First-principles data

crystal & symmetry & system & method & remark & surface energy per unit area [J/m2] & measured \\
\hline
LaYO₃ (lanthanum yttrium oxide) & C2/m & (010) slab, 3.8 Å thick film & SevenNet-0 (machine-learned potential) & - & 0.86 & - \\
ScInS₃ (scandium indium sulfide) & Cm & (010) slab, 3.8 Å thick film & DFT (PBE) & - & 0.24 & - \\
fluorite-type Al2Cu & Fm-3m & (110) surface, 12.3 Å film & MACE-MPA-0 (machine-learned potential) & - & 1.13 & - \\
MoCo2B4 & Immm & (001) surface, 18.5 Å film & PET-OMat-S (machine-learned potential) & - & 2.28 & - \\
M'-yttrium tantalate & P2/c & (010) slab, 5.4 Å thick film & DFT (PBEsol) & - & 0.68 & - \\
OsRuAs₄ (osmium ruthenium arsenide) & P2/m & (110) slab, 10.6 Å thick film & DFT (PBE) & - & 1.27 & - \\
B3P2Sb & P3m1 & (11-20) surface, 10.2 Å film & PBE+D2 & doubtful: it includes the strain energy of another functional's geometry & 1.47 & - \\
Pd2GeSi & P4/mmm & (110) surface, 6.5 Å film & DFT (PBEsol) & doubtful: it includes the strain energy of another functional's geometry & 0.89 & - \\
MoB₄ (molybdenum tetraboride) & Immm & (110) slab, 7.6 Å thick film & r2SCAN meta-GGA & - & 2.10 & - \\
HfTiO4 & C2/m & (001) surface, 13.0 Å film & optB88-vdW & doubtful: it includes the strain energy of another functional's geometry & 1.44 & - \\
D019 MgCd₃ & - & (0001) slab, 10.0 Å thick film & PET-OMat-S (machine-learned potential) & - & 0.35 & - \\
monoclinic yttrium niobate & - & (010) slab, 16.4 Å thick film & DFT (PBEsol) & - & 1.30 & - \\
CdSn₂Te₃ (cadmium tin telluride) & P3̄m1 & (101̄0) slab, 3.9 Å thick film & PET-OMat-S (machine-learned potential) & - & 0.26 & - \\
YScN₂ (yttrium scandium nitride) & P4/mmm & (110) slab, 7.0 Å thick film & DFT (PBEsol) & - & 1.09 & - \\
In₄GaAlN₆ (indium gallium aluminum nitride) & Cm & (010) slab, 10.2 Å thick film & DFT (PBEsol) & - & 1.59 & - \\
Au (gold) & - & (001) slab, 6.1 Å thick film & rSCAN & doubtful: it includes the strain energy of another functional's geometry & 1.01 & Au (Fm-3m): mean surface energy = 1.41 J/m² (near melting point) \\
GeSnO₄ & Cmmm & (010) slab, 10.0 Å thick film & DFT-LDA & - & 1.44 & - \\
Sr₂CN₂Cl₂ & C2/m & (100) slab, 14.3 Å thick film & DFT (PBEsol) & - & 0.73 & - \\
Al₃GaP₄ (aluminum gallium phosphide) & Cm & (010) slab, 3.9 Å thick film & DFT (PBE) & doubtful: it includes the strain energy of another functional's geometry & 0.66 & - \\
Hg₂SSe & P6₃mc & (101̄0) slab, 3.8 Å thick film & PET-MAD-S 1.6 (machine-learned potential) & - & 0.18 & - \\
scheelite-type HfSiO4 & I41/a & (001) surface, 10.5 Å film & DFT (PBE) & - & 0.89 & - \\
intermetallic In₂Sn & C2/m & (010) slab, 5.0 Å thick film & DFT (PBEsol) & - & 0.50 & - \\
AlB2-type zirconium diboride & - & (112̄0) slab, 7.8 Å thick film & DFT-LDA & - & 3.99 & - \\
B2 nickel monoaluminide & Pm3̄m & (110) slab, 16.4 Å thick film & optB88-vdW & - & 1.67 & - \\